Calculated properties

4H-silicon carbide, vanadium on the Si site, 4H polytype, charge -1, spin 1, on the quasi-cubic site of Si, about C3v symmetry, nucleus: V with 4 C at 2.02 to 2.06 Å, part of the defect and with the most spin by DFT-HSE06 (remark: not checked against measurements) => vanadium-51 quadrupolar coupling CQ -0.76 MHz, asymmetry parameter η 0.00